Simulation summary

Task: estimate the r2SCAN meta-GGA result for oxygen vacancy (V_O) in the vicinity of the Al2O3/In0.5Ga0.5As(110) interface (in amorphous Al2O3, 0.3 Å from interface 1, where Al2O3 meets the top (110) surface of In0.5Ga0.5As) (remark: one site in one model; shallow levels aren't counted; includes a wider rearrangement of the stack).
Answer: charge state stable throughout the band gap of In0.5Ga0.5As 0.00 e